Computed values

1. IrCaO4 (P21, #4): r2SCAN Ca-site Vzz 4.50 ×10²¹ V/m², asymmetry parameter of the electric field gradient at Ca 0.55, Ca quadrupolar coupling constant CQ (absolute value) 4.44 MHz, highest Ca NQR frequency 0.922 MHz
2. NpU2O6 (P-3m1, #164): r2SCAN+U shifted to the HSE06 gap calculated absorption threshold measured from the band-gap energy 0.01 eV, lowest photon energy with direct absorption coefficient α_dir ≥ 10 μm⁻¹ 2.20 eV, direct absorption coefficient at 589 nm 6.2 per μm, ideal solar cell efficiency for a 0.5 μm thick absorber with direct absorption only 25.7 %
3. LiMn3H6Se8O24 (R-3, #148): r2SCAN+U net spin moment 0.29 μB/atom
4. KF3 (P212121, #19): r2SCAN mean atomic volume 15.8 Å³ per atom
5. Ni4MgP2 (P42/mnm, #136): r2SCAN colour parameter L* 78, colour parameter a* 0.00, CIELAB yellow-blue coordinate b* 12, CIELAB chroma C* 12
6. Fe5O2F8 (P21, #4): r2SCAN+U shifted to the HSE06 gap zero-frequency electronic refractive index 1.79, clamped-ion dielectric permittivity ε(∞) 3.20, refractive index n (λ = 589 nm) 1.84, optical anisotropy Δn in the long-wavelength limit 0.076, birefringence Δn at 589 nm 0.079, lowest photon energy with direct absorption coefficient α_dir ≥ 1 μm⁻¹ 1.60 eV
7. Pt5MnSc6 (Immm, #71): r2SCAN unsigned on-site spin magnetic moment (Mn, w/ SOC) 4.15 Bohr magnetons
8. K2TaF7 (P21/c): r2SCAN+SOC SOC-induced valence-band spin splitting 0.00 meV, valence-band linear Rashba/Dresselhaus spin-splitting coefficient 0.00 eV Å, spin-splitting energy ΔE (CB) 0.00 meV, spin-splitting coefficient αCB 0.00 eV Å